{"formula": "Li2MnNi4Ga3", "sg": "R-3m", "xc": "DFT (r2SCAN)", "density ρ [g/cm^3]": 7.09, "cohesion energy [eV atom⁻¹]": 3.64, "DOS at EF [per eV per atom]": 0.352}